We ran PBEsol on ordered Ba₁.₅Sr₀.₅CuSi₂O₇ (space group Cm) and found that its longitudinal sound speed in the polycrystalline material is 5.660 km s⁻¹, its polycrystalline shear wave velocity is 3.003 km s⁻¹ and its Debye temperature derived from elastic moduli is 407.9 K.

When SrPd₂ZnAl (space group I4̄m2) is calculated with PET-OMat-S (machine-learned potential), the compression modulus is 68 GPa.

When a Zn-for-Pt substitution in Hf₂V₃Pt (space group R3̄m) (1 in 4) is calculated with r2SCAN+rVV10, the substitution energy E_sub is 2.51 eV.

When a W-for-Sc substitution in Mg₆LaSc (space group P4/mmm) (1 in 4) is calculated with PET-OMAD-S (machine-learned potential), the substitution energy E_sub is 3.16 eV.

When Au2AgInSb (space group P3m1) is calculated with MS-PBEl (remark: doubtful: it includes the strain energy of another functional's geometry), the E_form is -0.08 eV atom⁻¹.

When WO3 (phase not stated) is measured, the band gap is 2.7 eV (indirect, approximate). We ran DD-r2SCANH on tetragonal WO3 (space group P4/ncc) and found that its calculated widest DOS gap near the Fermi level EF is 2.589 eV and its calculated HOMO-LUMO energy gap ΔEHL is 2.589 eV.

When SnPb4HgSe6 (space group C2) is calculated with r2SCAN, the mean Sn–neighbor distance (6 nearest neighbors) is 3.035 Å and the mean Pb–neighbor distance (6 nearest neighbors) is 3.077 Å.

We ran PET-OMat-S (machine-learned potential) on an As-for-Te substitution (site 1 of 2) in ordered PtS₀.₂₅Se₁.₂₅Te₀.₅ (space group P3m1) (1 in 6) (remark: doubtful: it includes the strain energy of another functional's geometry) and found that its substitution energy E_sub is 0.21 eV.

We ran SCAN on Y₂PtSi₃ (space group P6/mmm) and found that its DOS within ~0.4 eV of EF is 0.296 states/eV per atom.

We ran r2SCAN on the (100) surface of BaIrRhSi2 (space group I-4m2) (6.1 Å film) and found that its work function is 3.45 eV.

When a Pb-for-Ti substitution (6-fold site) in titanium aluminium carbide 312 MAX phase (1 in 24) is calculated with r2SCAN, the cell length a is 3.093 Å, the c-axis length is 18.68 Å, the average bond length at the dopant site (6 nearest neighbors) is 2.329 Å and the relative change in mean atomic volume is 1.778 %.

We ran TM on neutral Rh on the Hf site in HfRuRhIn (space group F4̄3m) (32-atom cell, from the pure elements) (remark: doubtful: it includes the strain energy of another functional's geometry) and found that its E_f is 3.10 eV.